Computed values

## RuO$_4$ adsorbate on a bare silicon (100) substrate, p(2×2) buckled-dimer surface, coverage 0.85 per nm², reacted: 4 of its O on 1 Si, inserted into a surface bond, and in the surface 1 Si-Si bond opened
r2SCAN+rVV10 results
VL shift upon adsorption: 0.77 eV
size of the Hirshfeld-partitioned spin moment on the adsorbed species: 1.89 Bohr magnetons